LaY2Ni2B2N3 in I4/mmm was studied in DFT-r2SCAN, where its principal EFG component V_zz at the B site equals -1.69 ×10²¹ V/m², its EFG asymmetry parameter η at the B site equals 0.00, its absolute value of the nuclear quadrupole coupling constant of boron equals 1.66 MHz and its highest B NQR frequency equals 0.831 MHz.

monoclinic Cs2CePm2Se6 in C2/m was studied in r2SCAN+rVV10, where its energy spacing of the two uppermost valence bands equals 0.00 eV.

Within DFT-r2SCAN, TlAg(SeO3)2 in C2/c is found to have a principal EFG component V_zz at the Tl site of -5.35 ×10²¹ V/m², an EFG asymmetry parameter η at the Tl site of 0.46, a principal EFG component V_zz at the Ag site of 14.7 ×10²¹ V/m², an EFG asymmetry parameter η at the Ag site of 0.22, a principal EFG component V_zz at the Se site of -34.0 ×10²¹ V/m² and an EFG asymmetry parameter η at the Se site of 0.07.

tetragonal Cs2NpO4 in I4/mmm was studied in DFT-r2SCAN, where its shortest Np–O bond length equals 1.90 Å and its shortest Cs–O bond length equals 3.12 Å.

monoclinic LiCuF5 in C2/c was studied in DFT-r2SCAN, where its volume equals 12 Å3/atom.

Within DFT-r2SCAN, Fe3Ni in P4/mmm is found to have a plasma frequency ω_p of 6.67 eV, a root-mean-square Fermi velocity of 5.63 ×10⁵ m/s, a product of resistivity and mean free path of 7.79 ×10⁻¹⁶ Ω m², a lowest free-carrier plasma energy of 6.09 eV, a maximum plasma frequency of 6.94 eV and a ρλ product along the best axis of 6.51 ×10⁻¹⁶ Ω m².

TiTaPt2 in P4/mmm was studied in DFT-r2SCAN, where its average atomic basin volume of titanium from Bader analysis equals 9.9 Å³, its average atomic basin volume of tantalum from Bader analysis equals 13.4 Å³ and its average atomic basin volume of platinum from Bader analysis equals 19.9 Å³.

Within DFT-r2SCAN, tetragonal LaPt2Au4 in I4/mmm is found to have an interband ε_2 averaged over 800–2500 nm of 37.

monoclinic Rh2AuAl8 in C2/m was studied in DFT-r2SCAN, where its stiffness matrix element C46 equals 6.5 GPa.

Within DFT-r2SCAN, cubic Laves phase TmIr2 is found to have a stiffness matrix element C11 of 323 GPa, a stiffness matrix element C12 of 174 GPa and a stiffness matrix element C44 of 116 GPa.

monoclinic Na2BiSnCl8 in P2/m was studied in r2SCAN+rVV10 shifted to the HSE06 gap, where its calculated optical absorption onset relative to E_g equals 0.05 eV, its photon energy at which the direct absorption coefficient reaches 10 μm⁻¹ equals 1.06 eV, its absorption coefficient at 589 nm from direct transitions equals 0.00 per μm and its ideal solar cell efficiency for a 0.5 μm thick absorber with direct absorption only equals 7.9 %.

Within DFT-r2SCAN, hexagonal AgScO2 in P6_3/mmc is found to have an electron DOS mass m_de of 0.79 m₀, a CB effective density of states at 300 K of 1.8e+19 cm^-3, a CB1–CB2 separation of 1.22 eV, a hole effective mass m_h* of 2.0 m₀, a m_h* (DOS) of 7.0 m₀ and a 300 K effective density of valence-band states N_V of 4.7e+20 cm^-3.

Within r2SCAN shifted to the HSE06 gap, tetragonal K2MgWO2(PO4)2 in P4_12_12 is found to have an index of refraction at 589 nm for light polarized perpendicular to the c-axis of 1.71 and a refractive index along the c axis at 589 nm of 1.74.

orthorhombic MnGaAl3 in Imma was studied in DFT-r2SCAN, where its partial DOS of Mn 3d states at E_F per eV and Mn atom equals 0.69, its partial DOS of Ga 4s states at E_F per eV and Ga atom equals 0.045, its partial DOS of Ga 4p states at E_F per eV and Ga atom equals 0.15 and its partial DOS of Al 3p states at E_F per eV and Al atom equals 0.14.

Within DFT-r2SCAN, tetragonal Ni6AlSi in P4/mmm is found to have a real dielectric function ε_1(633 nm) of -9.6 and an ε_2 at 633 nm of 20.

Within DFT-r2SCAN, monoclinic Na2UTiN4 in P2/m is found to have an average partial charge on sodium by Bader partitioning of 0.84 e, an average partial charge on uranium by Bader partitioning of 2.47 e, an average partial charge on titanium by Bader partitioning of 2.07 e and an average partial charge on nitrogen by Bader partitioning of -1.56 e.